| Crystal | Space group | Case | Theory | Remark | a_iso(⁹¹Zr) [MHz] |
|---|---|---|---|---|---|
| monoclinic ZrO2 | P2_1/c, monoclinic | substitutional La on the Zr site, charge +1, spin 1, about C1 symmetry, nucleus: Zr with 7 O at 2.03 to 2.45 Å, 2.06 Å from the atom with the most spin | DD-PBE0 on HSE06 geometries | a lower, rearranged state exists; the isotropic part is numerically unsure by about 3 MHz; the isotropic part lacks core polarization | 6.74 |
| ordered Hf0.5Zr0.5O2 | Pc, monoclinic | substitutional La on the Hf site, polar orthorhombic phase, Hf and Zr in alternate (001) planes, charge 0, spin 1/2, about C1 symmetry, nucleus: Zr with 7 O at 2.05 to 2.23 Å, 3.18 Å from the atom with the most spin | r2SCAN on HSE06 geometries | a lower, rearranged state exists; the defect's images may have set the spin's place; the isotropic part is numerically unsure by about 3 MHz; the isotropic part lacks core polarization; in a test radical the isotropic part was over 25% off the all-electron value | 4.78 |